With r²SCAN, we obtain for an O atom (bonded to 2 In and 1 Zn; 2.98 Å from the defect) at an O vacancy holding one H (charge -1; as H on metal; the missing O was bonded to 1 In and 3 Zn; nearest metals In at 1.6 Å, In at 1.8 Å, Zn at 2.0 Å, Zn at 3.6 Å and In at 3.9 Å) in a-InGaZnO4 model prepared by cooling at 270 K/ps (remark: such values missed their lab check; a learned potential made the glass; metals trap two of the electrons, and in HSE06 such forms are almost never as stable as charge +1; includes a lasting rearrangement of the glass) a ¹⁷O quadrupole coupling constant (C_Q) of 3.96 MHz and a quadrupole asymmetry parameter η of 0.41.